DFT results

With r2SCAN+rVV10, we obtain for Sc₄As₂O (100) (space group I4/mmm, #139) a specific surface energy of 1.18 J/m^2.
Calculations on the (31-1) surface of Ba15CdZr12Ti4O48 (space group Cm) with DFT-r2SCAN yield a specific surface energy of 1.41 J/m^2.
With DFT-r2SCAN, we obtain for tricopper silicide (0001) (space group P6₃/mmc, #194) a specific surface energy of 1.20 J/m^2.
Calculations on Li₂MnW₂O₈ (011̄) (space group P1̄, #2) with r2SCAN+U yield a specific surface energy of 0.71 J/m^2.